Computed values

Crystal  Symmetry  Theory  Density of states within about 0.4 eV of the Fermi level [states/eV per atom]  Highest zone-centre vibration of the computed cell [cm⁻¹]
GaNiGe  P4/nmm, No. 129  DFT-r2SCAN  0.347  271.9